Computed values

rev-vdW-DF2 run on Q³ α-cristobalite SiO₂(101) surface (4.9 SiOH nm⁻²), band of the Si-O stretch of OH bonded to Si (the higher in wavenumber of 2 such; one mode per cell) at the reacting site before the step O-Hf(C5H5)(NMe2)2* → O-HfH(C5H5)(NMe2)* + MeN=CH2 (earlier: HfCp(NMe2)3 binds at O-H and loses NMe2 as HNMe2), 1.6 nm² cell finished: bond length averaged over the stretching bonds = 1.623 Å